Simulation summary

LuNi2Ge2 [I4/mmm] / RPBE (remark: not checked against measurements) / AFS (sum of spin-up and spin-down) 27.6 Å⁻² / vF (Fermi-surface average) 5.19 ×10⁵ m/s / g(EF), electronic density of states per atom at the Fermi level 0.656 states/(eV atom)
C40 TaSi2 [P6222] / TASK (remark: not checked against measurements) / AFS (sum of spin-up and spin-down) 15.6 Å⁻² / vF (Fermi-surface average) 5.83 ×10⁵ m/s / g(EF), electronic density of states per atom at the Fermi level 0.282 states/(eV atom)